pair of neutral Hf and Tl atoms in vacuum, for the lowest-energy unrestricted determinant found by scalar-relativistic MP2 (remark: unlike r2SCAN's) => net number of unpaired spins (2.6 Å apart) 1